| Formula | Symmetry | Case | Method | Coherence fraction κC/κL at 300 K (MLIP, BTE, one element's mass changed) [%] | 4ph share of the total scattering rate of heat-carrying phonons at 300 K (phonon BTE with an ML potential, mass substitution on one element) [%] | Phonon mean free path at 50% cumulative lattice thermal conductivity at 300 K (BTE, machine-learning potential, one element's mass changed) [nm] |
|---|---|---|---|---|---|---|
| Ga3Lu2O9Tl | #185 | temperature: 300, mass of: Lu, mass: 45.0 | Boltzmann equation in PET-MAD, on a structure that the potential relaxed and DFT didn't, with Lu's mass set to 45 | 7 | 3 | 69.7 |